compound & case & method & remark & trap energy E$_T$ − E$_V$ for the +1/-1 transition, with respect to the a-HfO$_2$ valence band [eV] \\
\hline
an O vacancy with added F near the interface of amorphous HfO2 on amorphous SiO2 & 1.5 Å into the amorphous SiO2 from interface 1 & HISS & one site in one model; the same calculation in HSE06 missed its lab check & 5.44 \\